DFT results

Crystal  Space group  System  Functional  Remark  Result
TiZrPb$_{2}$O$_{6}$  R3m, rhombohedral  antimony atom occupying a titanium lattice site (SbTi)  r²SCAN  this charge state isn't settled  d$_{min}$(Sb–O), q = +1 1.95 Å; off-center distance of the Sb dopant, charge state +1 0.10 Å; d$_{min}$(Sb–O), q = -1 2.09 Å; off-center distance of the Sb dopant, charge state -1 0.04 Å
Mo(C6H6)2 adsorbed on TiN(111), with a full layer of O in the places of the next N  -  coverage 1.08 per nm², intact  r2SCAN+rVV10  an idealized termination  net charge of the adsorbed species by Bader partitioning 0.61 e; adsorption-induced work function change -2.82 eV; absolute Hirshfeld spin moment of the adsorbate 0.59 μ_B